TiSe (space group P-6m2), S substituting for Se, 1 in 18
functional: HSE06
near-Fermi-level density of states (DOS, window half-width ≈ 0.4 eV): 0.167 states/eV per atom

U2O4BrCl, sheet
functional: SevenNet-l3i5 (machine-learned potential)
mixing energy relative to isostructural UO2Br and UO2Cl sheets: 0.158 meV per atom

SrBiAs (space group Cmcm), (001) slab, 6.5 Å thick
functional: HSE12
remark: doubtful
near-Fermi-level density of states (DOS, window half-width ≈ 0.2 eV): 0.479 states/eV per atom

MnPdAl2 (space group P4/mmm)
functional: PET-OMat-S (machine-learned potential)
cell volume per atom: 14 Å³/atom